Crystal	Symmetry	System	Method	Remark	Result
CdZn2O3	Cc	neutral Cd vacancy, 36-atom cell	hybrid DFT (HSE06)	-	computed widest gap in the density of states around EF 1.345 eV; computed energy of the lowest unoccupied state relative to the highest occupied state 0.088 eV; net spin magnetisation per cell 2 μ_B; largest single-site spin moment (m_max) 0.444 μ_B
cubic LiScIrSb	F-43m, No. 216	-	DFT-PBEsol	-	computed widest gap in the density of states around EF 0.896 eV; computed energy of the lowest unoccupied state relative to the highest occupied state 0.896 eV
monoclinic Rb4AuICl2	P2/m, No. 10	V(Au)^{0}, 32-site supercell	PBE0	-	computed widest gap in the density of states around EF 3.028 eV; computed energy of the lowest unoccupied state relative to the highest occupied state 1.298 eV; net spin magnetisation per cell 1 μ_B; largest single-site spin moment (m_max) 0.009 μ_B
tetragonal NaBaAgSnSe4	I-4, No. 82	Sr(Na), sublattice concentration 1/4	DFT-PBEsol	doubtful: the result may have an error that comes from the set-up or the analysis	computed widest gap in the density of states around EF 0.601 eV
monoclinic Ga2BP3	Cm, No. 8	-	hybrid DFT (HSE06)	-	computed widest gap in the density of states around EF 1.532 eV; computed energy of the lowest unoccupied state relative to the highest occupied state 1.532 eV
Y2ZnGeN4	Pm	As substituting for N (next to 2 Ge), 1 in 16	B3PW91	-	computed widest gap in the density of states around EF 2.300 eV; computed energy of the lowest unoccupied state relative to the highest occupied state 2.300 eV
rhombohedral Ba4NiO6	R-3c, No. 167	-	hybrid DFT (HSE06)	-	computed widest gap in the density of states around EF 2.573 eV; computed energy of the lowest unoccupied state relative to the highest occupied state 2.573 eV
rhombohedral SrSnF6	R-3, No. 148	In(Sn), sublattice concentration 1/4	BEEF-vdW	-	computed widest gap in the density of states around EF 5.647 eV; computed energy of the lowest unoccupied state relative to the highest occupied state 0.000 eV
ZnGa2S4	P-42m	Au substituting for Zn, 1 in 4	hybrid DFT (HSE06)	doubtful: a hybrid seldom loses a moment, so this one has probably kept a false state from its start	computed widest gap in the density of states around EF 2.582 eV; computed energy of the lowest unoccupied state relative to the highest occupied state 0.000 eV; net spin magnetisation per cell 0.000 μ_B; largest single-site spin moment (m_max) 0.000 μ_B
tetragonal ZnTiN2	I-42d, No. 122	-	r²SCAN+rVV10	-	computed widest gap in the density of states around EF 1.959 eV; computed energy of the lowest unoccupied state relative to the highest occupied state 1.959 eV
MgAs2O6	P-31m	neutral O vacancy, 27-atom cell	hybrid DFT (HSE06)	-	computed widest gap in the density of states around EF 2.951 eV; computed energy of the lowest unoccupied state relative to the highest occupied state 2.951 eV
monoclinic CaMnCl6	C2, No. 5	V(Cl)^{0} (site 2 of 3), 32-site supercell	HISS	-	computed widest gap in the density of states around EF 2.059 eV; computed energy of the lowest unoccupied state relative to the highest occupied state 2.059 eV; net spin magnetisation per cell 13 μ_B; largest single-site spin moment (m_max) 3.825 μ_B
tetragonal HfZrO4	I41md, No. 109	-	hybrid DFT (HSE06)	-	computed widest gap in the density of states around EF 5.948 eV; computed energy of the lowest unoccupied state relative to the highest occupied state 5.948 eV
Ba2MgUO6	Fm-3m	neutral H interstitial, 40-atom cell	DFT-PBEsol	-	computed widest gap in the density of states around EF 2.171 eV; computed energy of the lowest unoccupied state relative to the highest occupied state 0.000 eV
monoclinic Lu2AlNbO7	Cm, No. 8	V(O)^{0} (site 3 of 5), 33-site supercell	hybrid DFT (HSE06)	-	computed widest gap in the density of states around EF 3.019 eV; computed energy of the lowest unoccupied state relative to the highest occupied state 3.019 eV
rhombohedral CaAgF3	R3c, No. 161	Cu(i)^{0}, 30-site supercell	r²SCAN+rVV10	-	computed widest gap in the density of states around EF 1.550 eV; computed energy of the lowest unoccupied state relative to the highest occupied state 0.000 eV